DFT results

r2SCAN meta-GGA run on NdMgPt (space group P-62m) finished: temperature coefficient of resistivity at 300 K = 0.35 % per K, ρ(77 K) = 13 μΩ-cm, electrical resistivity ρ at 300 K of a 8 nm wire oriented along the most favourable of the three axes = 46 μΩ-cm, current-weighted carrier mean free path ℓ (300 K) = 3.1 nm, Drude relaxation time at 300 K = 6.5 fs, electron thermal conductivity k_e at 300 K (WF law) = 12 W/(m K)
r2SCAN meta-GGA run on Pd6Ca5Ge6 (space group Im-3m, No. 229) finished: temperature coefficient of resistivity at 300 K = 0.36 % per K, ρ(77 K) = 3.3 μΩ-cm, electrical resistivity ρ at 300 K of a 8 nm wire oriented along the most favourable of the three axes = 50 μΩ-cm, current-weighted carrier mean free path ℓ (300 K) = 12 nm, Drude relaxation time at 300 K = 16 fs, electron thermal conductivity k_e at 300 K (WF law) = 37 W/(m K)